First-principles data

Formula & System & Theory & Remark & Work function with the adsorbate present [eV] \\
\hline
TiN(111), with a full layer of NH in the places of the next N & adsorbed product of the step N-H* + ZnEt2 → N-ZnEt* + C2H6, coverage 1.08 per nm² & r2SCAN on r2SCAN+rVV10 geometries & an idealized termination; the product may have lower forms & 3.10 \\
Ta(110) (clean surface) & adsorbed product of the step BH3 → BH2* + H*, surface coverage 0.81 nm⁻² & r2SCAN on r2SCAN+rVV10 geometries & the product may have lower forms & 4.75 \\
Cu(100) (clean surface) & intact adsorbed ZrCl4, surface coverage 0.99 nm⁻² & r2SCAN on r2SCAN+rVV10 geometries & - & 4.81 \\
Pt(111) (clean surface) & adsorbed product of the step OH* → O* + H* (earlier: OH is adsorbed alone), surface coverage 0.94 nm⁻² & r2SCAN on r2SCAN+rVV10 geometries & the program warned about the relaxation's electronic state; the product may have lower forms & 5.78 \\
Mo(110) with half a monolayer of O adsorbed at three-fold hollows in a (2×1) pattern & reacted BuPO3H2 (split into C4H10O3P (on Mo) and H (on O)), surface coverage 0.55 nm⁻² & r2SCAN on r2SCAN+rVV10 geometries & other products may be lower & 4.57 \\
Rh(111) (clean surface) & adsorbed product of the step C5H5* → C5H4* + H* (earlier: Cp is adsorbed alone), surface coverage 1.01 nm⁻² & r2SCAN on r2SCAN+rVV10 geometries & the product may have lower forms & 4.47 \\